## InGa2AlO6 [Cm], neutral In-on-Ga antisite (4-fold site), 30-atom cell
HSE06@PBE results
calculated largest eigenvalue gap in the neighborhood of the Fermi level: 3.661 eV
calculated energy gap between occupied and unoccupied states: 3.661 eV

## Ag2CO3 [P21/m], (001) surface, 15.0 Å film
GGA-PBE results
mean nearest-neighbour (NN) spacing: 1.589 Å
height difference between the highest and lowest nuclei in the film: 13.86 Å
shortest nearest-neighbor distance: 1.287 Å